{"formula": "MgCu2Zn4", "sg": "I4/mmm", "xc": "PET-OMat-S (machine-learned potential)", "average volume per atom [Å3/atom]": 15}